Calculated properties

At the SevenNet-0 (machine-learned potential) level, YGaSi2 (space group P4/mmm, no. 123) (remark: doubtful: it relaxed to a cell whose proportions differ from the given one's by over 8%) shows a mean atomic volume of 18.6 Å³ per atom.
According to PET-MAD-S 1.6 (machine-learned potential), Ta5V5Ru2 (space group Pmma, no. 51) (periodic 2/2 multilayer) has a mean atomic volume of 15.3 Å³ per atom.
According to PET-OMat-S (machine-learned potential), CrCoSi (space group P63/mmc, no. 194) has a mean atomic volume of 11.4 Å³ per atom.
According to DFT-r2SCAN, TiNb (space group P-6m2, no. 187) (periodic 1/1 multilayer) has a mean atomic volume of 17.9 Å³ per atom.